formula  system  theory  remark  intrinsic coercive field from the path's steepest slope (forward) [MV/cm]  intrinsic coercive field from the path's steepest slope (backward) [MV/cm]
wurtzite AlN with 4.17% Ga and 4.17% La on the cation sublattice  stress-free, one quasi-random Al44Ga2La2N48 cell, uniform polarization reversal through the layered hexagonal structure  r²SCAN  the same calculation in r2SCAN+rVV10 missed its lab check; real films switch at far lower fields  34.3  34.5